DFT results

According to DFT (PBEsol), a B_C center (site 2 of 2) in Al2 C3 Zr5 (C2/m) (1 in 9) has a density of states within about 0.4 eV of the Fermi level of 0.400 states/eV per atom.
At the DFT (PBEsol) level, the (100) surface plane of Mg2 O8 Sn3 (C2/m) (14.8 Å film) shows a mean distance to the nearest neighbour of 2.016 Å, a distance between the film's outermost nuclei of 12.69 Å and a shortest distance between two atoms of 1.890 Å.
At the r²SCAN+rVV10 level, a neutral V_S center in Ba1 Ge1 Li2 S4 (I-42m) (32-atom cell) shows a calculated widest gap near the Fermi level of 1.976 eV and a calculated gap between filled and empty levels of 1.976 eV. Measurements on undoped Ba1 Ge1 Li2 S4 (tetragonal, I-42m) find a band gap of 3.66 eV.
According to PBE+D3(BJ), the (110) surface plane of zinc-blende gallium phosphide (9.6 Å film) (remark: doubtful: it includes the strain energy of another functional's geometry) has a surface energy of 1.0 J/m2. In experiments on it, the surface energy is 1.9 J/m² (zinc-blende, (110) face).
According to r2SCAN meta-GGA, a neutral V_Hf center in HfOS (hafnium oxysulfide) (P2₁3) (24-atom cell, from the pure elements) (remark: doubtful: it includes the strain energy of another functional's geometry) has a formation energy of 13.2 eV.
At the PBE0@PBE level, a sheet of As4S3Se3 (Cm) (3 layers) (remark: doubtful) shows an ionization energy of 5.5 eV.
At the PET-OMat-S+D3(BJ) (machine-learned potential) level, a N_S center in O2 S1 Te1 Zr2 (P2₁) (1 in 4) shows a substitution energy of 1.8 eV.
At the r2SCAN meta-GGA level, the (010) surface plane of Cd1 Hg1 Mg1 Te3 (Imm2) (4.6 Å film) shows a mean distance to the nearest neighbour of 2.751 Å, a distance between the film's outermost nuclei of 2.880 Å and a shortest distance between two atoms of 2.733 Å.
At the PET-OMAD-S+D3(BJ) (machine-learned potential) level, InGaAlAs3 (Imm2) shows an elastic Debye temperature of 282.8 K.
At the PET-OMat-S (machine-learned potential) level, a neutral Co-on-Si antisite (site 1 of 4) in CoNi3Si4 (Pm) (32-atom cell, from the pure elements) shows a formation energy of 2.1 eV.
At the DFT (PBEsol) level, Ge1 N4 Si2 (P2₁/m) shows a volume of 11 Å³/atom.
According to DFT (PBE), the (001) surface of FeB-type MnB (Pnma) (6.2 Å film) has a net magnetic moment of 0.8 μB/atom.
At the DFT-LDA level, ferroelectric lithium niobate shows a mean electronic relative permittivity of 5.611, a long-wavelength refractive index (mean over directions) of 2.369 and a birefringence (extraordinary less ordinary index) of -0.011. Experimentally, it has an electronic permittivity of 4.5 (single crystal, at 1060 nm, square of refractive index at 1.06 um), a refractive index of 2.2 (average index) and a size of the birefringence of 0.086 (single crystal, at 633 nm).
According to SevenNet-0 (machine-learned potential), CoRhAl2 (P4/mmm) has a volume of 13 Å³/atom.
According to DFT (PBE), the (010) surface plane of Bi1 Sb3 Se2 Te4 (Cm) (4.2 Å film) has a surface energy of 0.1 J/m2.
According to DFT-LDA, a Zn_Ag center in Ag1 Al6 (C2/m) (1 in 4) (remark: doubtful) has a density of states within about 0.4 eV of the Fermi level of 0.376 states/eV per atom.
According to r2SCAN meta-GGA, As1 Ni1 Rh1 (P4/nmm) has a density of states within about 0.4 eV of the Fermi level of 0.234 states/eV per atom.
At the optB88-vdW level, a two-dimensional crystal of TaSe₂ (tantalum diselenide) (P6₃/mmc) (2 layers) shows a cleavage energy of 0.4 J/m2.
According to LAK, a neutral Se_Te center (site 5 of 5) in a sheet of Bi3 Sb3 Se4 Te5 (30-atom cell) (remark: doubtful) has an ionization energy of 5.2 eV.
At the DFT (PBE) level, B4 N1 P3 (P-43m) shows a mean electron effective mass of 0.46 m_e.
At the DFT (PBEsol) level, C1 Si5 Sn2 (Cm) shows a lattice constant a of 7.667 Å, a lattice constant b of 7.936 Å, a lattice constant c of 5.208 Å, a density of 4.090 g/cm³, a mean distance to the nearest neighbour of 2.171 Å and a mean distance from C to its 4 nearest neighbours of 2.040 Å.
According to r2SCAN meta-GGA, O3 Pb1 S3 Sb2 (Cm) (remark: doubtful: the result may have an error that comes from the set-up or the analysis) has a mean electron effective mass of 0.80 m_e.
According to DFT (PBE), GeSc2Se2S2 (Imm2) has a mean distance from S to its 4 nearest neighbours of 2.643 Å.
At the r²SCAN+rVV10 level, a neutral Liᵢ center in zinc-blende beryllium selenide (F-43m) (54-atom cell) shows a calculated widest gap near the Fermi level of 3.041 eV and a calculated gap between filled and empty levels of 0.000 eV. In the lab, undoped BeSe (adamantine, F-43m) shows a band gap of 4.3 eV (300 K).